crystal & space group & method & result \\
\hline
orthorhombic CsNaAg$_2$Cl$_4$ & I222 & r2SCAN+rVV10 & mean Bader charge on cesium atoms 0.85 e; mean Bader charge on sodium atoms 0.88 e; mean Bader charge on silver atoms 0.52 e; mean Bader charge on chlorine atoms -0.69 e \\
orthorhombic CaBiAlO$_4$ & Cmcm & r2SCAN & mean Bader charge on calcium atoms 1.62 e; mean Bader charge on bismuth atoms 1.86 e; mean Bader charge on aluminum atoms 2.54 e; mean Bader charge on oxygen atoms -1.50 e \\
monoclinic Pa$_2$O$_3$Br$_4$ & C2/m & r2SCAN+rVV10 & mean Bader charge on protactinium atoms 2.82 e; mean Bader charge on oxygen atoms -1.13 e; mean Bader charge on bromine atoms -0.57 e \\
orthorhombic La$_3$Co$_3$Cu & Cmcm & r2SCAN & mean Bader charge on lanthanum atoms 1.08 e; mean Bader charge on cobalt atoms -0.85 e; mean Bader charge on copper atoms -0.68 e \\
Zr2Rh3Ir3 & Pmmm & r2SCAN & mean Bader charge on zirconium atoms 1.81 e; mean Bader charge on rhodium atoms -0.45 e; mean Bader charge on iridium atoms -0.76 e \\
triclinic C$_8$H$_{12}$Br$_2$O & P$\bar{1}$ & r2SCAN+rVV10 & mean Bader charge on carbon atoms 0.12 e; mean Bader charge on hydrogen atoms 0.04 e; mean Bader charge on oxygen atoms -1.07 e; mean Bader charge on bromine atoms -0.19 e \\
cubic Rb$_4$NaZn$_3$F$_{12}$ & Im$\bar{3}$m & r2SCAN & mean Bader charge on rubidium atoms 0.90 e; mean Bader charge on sodium atoms 0.90 e; mean Bader charge on zinc atoms 1.59 e; mean Bader charge on fluorine atoms -0.77 e \\
tetragonal La$_2$AgGa$_3$Al$_4$ & P$\bar{4}$m2 & r2SCAN & mean Bader charge on lanthanum atoms 1.40 e; mean Bader charge on silver atoms -1.45 e; mean Bader charge on gallium atoms -1.77 e; mean Bader charge on aluminum atoms 0.99 e \\
SrLa4Te6 & Cmcm & r2SCAN+rVV10 & mean Bader charge on strontium atoms 1.51 e; mean Bader charge on lanthanum atoms 1.62 e; mean Bader charge on tellurium atoms -1.33 e \\
trigonal BaPuTiO$_6$ & P$\bar{3}$1c & r2SCAN+U & mean Bader charge on barium atoms 1.71 e; mean Bader charge on plutonium atoms 2.66 e; mean Bader charge on titanium atoms 2.35 e; mean Bader charge on oxygen atoms -1.12 e \\
monoclinic Cs$_7$Fe$_4$S$_8$ & Cc & r2SCAN+rVV10 & mean Bader charge on cesium atoms 0.79 e; mean Bader charge on iron atoms 0.95 e; mean Bader charge on sulfur atoms -1.16 e \\
triclinic C$_{38}$H$_{28}$N$_2$O$_8$ & P$\bar{1}$ & r2SCAN+rVV10 & mean Bader charge on carbon atoms 0.21 e; mean Bader charge on hydrogen atoms 0.16 e; mean Bader charge on oxygen atoms -1.24 e; mean Bader charge on nitrogen atoms -1.33 e \\
tetragonal Rh$_2$PdSb & P4/mmm & r2SCAN & mean Bader charge on rhodium atoms -0.25 e; mean Bader charge on palladium atoms -0.21 e; mean Bader charge on antimony atoms 0.71 e \\
rhombohedral Pd$_7$P$_3$ & R$\bar{3}$ & r2SCAN & mean Bader charge on palladium atoms 0.00 e; mean Bader charge on phosphorus atoms 0.00 e \\
SmPt2Ge2 & No. 129 & r2SCAN & mean Bader charge on samarium atoms 1.70 e; mean Bader charge on platinum atoms -1.16 e; mean Bader charge on germanium atoms 0.31 e \\
FeSe2O5 & Pbcn & r2SCAN+U & mean Bader charge on iron atoms 1.56 e; mean Bader charge on selenium atoms 2.09 e; mean Bader charge on oxygen atoms -1.15 e \\
Ag5Au7 & C2/m & r2SCAN & mean Bader charge on silver atoms 0.22 e; mean Bader charge on gold atoms -0.16 e \\
LaPt3Ge2 & P63/mmc & r2SCAN & mean Bader charge on lanthanum atoms 1.66 e; mean Bader charge on platinum atoms -0.71 e; mean Bader charge on germanium atoms 0.24 e \\
tetragonal CaZn$_2$Si$_2$ & P4/nmm & r2SCAN & mean Bader charge on calcium atoms 1.41 e; mean Bader charge on zinc atoms -0.03 e; mean Bader charge on silicon atoms -0.67 e \\
tetragonal TiNiAu & I4mm & r2SCAN & mean Bader charge on titanium atoms 1.53 e; mean Bader charge on nickel atoms -0.48 e; mean Bader charge on gold atoms -1.04 e \\
hexagonal Ba$_3$PdIn$_3$Sn$_2$ & P$\bar{6}$2m & r2SCAN & mean Bader charge on barium atoms 1.18 e; mean Bader charge on palladium atoms -0.92 e; mean Bader charge on indium atoms -0.15 e; mean Bader charge on tin atoms -1.09 e \\
trigonal SrCaZn$_2$Sn$_2$ & P$\bar{3}$m1 & r2SCAN & mean Bader charge on strontium atoms 1.40 e; mean Bader charge on calcium atoms 1.41 e; mean Bader charge on zinc atoms -0.24 e; mean Bader charge on tin atoms -1.17 e \\
rhombohedral LaNiRh$_2$ & R$\bar{3}$m & r2SCAN & mean Bader charge on lanthanum atoms 1.42 e; mean Bader charge on nickel atoms -0.14 e; mean Bader charge on rhodium atoms -0.64 e \\
monoclinic Co$_5$Ir & C2/m & r2SCAN & mean Bader charge on cobalt atoms 0.17 e; mean Bader charge on iridium atoms -0.85 e \\
monoclinic Li$_2$CaGeBr$_6$ & C2/c & r2SCAN+rVV10 & mean Bader charge on lithium atoms 0.90 e; mean Bader charge on calcium atoms 1.56 e; mean Bader charge on germanium atoms 1.03 e; mean Bader charge on bromine atoms -0.73 e \\
monoclinic KHg(BC$_3$N$_3$)(CN) & P2$_1$/c & r2SCAN & mean Bader charge on potassium atoms 0.90 e; mean Bader charge on mercury atoms 0.49 e; mean Bader charge on boron atoms 1.70 e; mean Bader charge on carbon atoms 0.61 e; mean Bader charge on nitrogen atoms -1.38 e \\
tetragonal NbZnAl$_2$ & P4/mmm & r2SCAN & mean Bader charge on niobium atoms -0.17 e; mean Bader charge on zinc atoms -0.72 e; mean Bader charge on aluminum atoms 0.44 e \\
monoclinic Sc$_2$PdZn$_6$ & C2/m & r2SCAN & mean Bader charge on scandium atoms 1.56 e; mean Bader charge on palladium atoms -1.20 e; mean Bader charge on zinc atoms -0.32 e \\
cubic Rb$_4$Cu$_3$HgF$_{12}$ & Im$\bar{3}$m & r2SCAN+U & mean Bader charge on rubidium atoms 0.91 e; mean Bader charge on copper atoms 1.45 e; mean Bader charge on mercury atoms 1.35 e; mean Bader charge on fluorine atoms -0.78 e \\
Zr2Ti4Co3C3 & C2/c & r2SCAN & mean Bader charge on zirconium atoms 1.70 e; mean Bader charge on titanium atoms 1.48 e; mean Bader charge on cobalt atoms -1.08 e; mean Bader charge on carbon atoms -2.03 e \\
FrICl6 & No. 166 & r2SCAN+rVV10 & mean Bader charge on francium atoms 0.90 e; mean Bader charge on iodine atoms 1.81 e; mean Bader charge on chlorine atoms -0.45 e \\
hexagonal ScGa$_2$ & P6/mmm & r2SCAN & mean Bader charge on scandium atoms 1.41 e; mean Bader charge on gallium atoms -0.71 e \\